SbAsTa2O8 (#1)
functional: LDA
conduction-band effective mass: 1.54 m_e

ScAlB2N4 (#6)
functional: LDA
remark: doubtful: the cell and its end members may not have kept one structure
AlBN2–ScBN2 mixing energy (Pmn21 endmembers as reference): 152.6 meV per atom

TiNbCN (#160)
functional: PBE
density of states within about 0.4 eV of the Fermi energy: 0.337 states/eV per atom

B2 NiMn, Pt-for-Ni substitution (Pt_Ni), 25% Pt substitution
functional: PBEsol
density of states within about 0.4 eV of the Fermi energy: 0.779 states/eV per atom
electron spin polarization in an energy window around EF: -36.66 %
total spin magnetic moment of the cell: 17.17 Bohr magnetons
maximum site-projected spin moment: 3.514 Bohr magnetons